Calculations on TiScLa$_2$O$_6$ [#123] (under 6 GPa) with PBE (remark: doubtful) yield a maximum local spin moment of 0.136 Bohr magnetons. Calculations on a sheet of Sb4Se3Te3 (+1.5% biaxial strain in its plane) with PBE+D3(BJ) (remark: doubtful) yield an electron affinity χ of 4.42 eV. With PET-OMAD-S (machine-learned potential), we obtain for Zr3AlC2 MAX phase [P63/mmc] an atomic volume of 15.6 Å3/atom. With PBE, we obtain for Ru$_2$HfSrGe$_2$ [#31] (+1% [010] uniaxial strain) an atomic volume of 19.6 Å3/atom. With RPBE, we obtain for FeCrB$_2$ [#26] an electronic density of states near the Fermi level (within about 0.2 eV) of 0.756 states/eV per atom, a spin polarisation in the vicinity of the Fermi level of 1.28 % and a maximum local spin moment of 1.657 Bohr magnetons. With r2SCAN, we obtain for AlCoCu$_2$ [#164] an electronic density of states near the Fermi level (within about 0.4 eV) of 0.458 states/eV per atom and a maximum local spin moment of 1.988 Bohr magnetons. With rev-vdW-DF2, we obtain for Sc$_2$Ge$_2$Te$_5$ [#164] (biaxial ε$_∥$ = +1%, (0001) plane) an ε$_{zz}$ (z normal to the (0001) plane) of -0.677 %. With EAM (force field), we obtain for L12 Ag$_3$Mg a G$_{Hill}$ of 21.10 GPa, a polycrystalline Young's modulus (Hill) of 58.44 GPa, an elastic modulus C$_{11}$ of 96.69 GPa, an elastic modulus C$_{12}$ of 78.32 GPa, an elastic modulus C$_{44}$ of 36.45 GPa and a Poisson's ratio ν$_H$ in the Hill approximation of 0.385.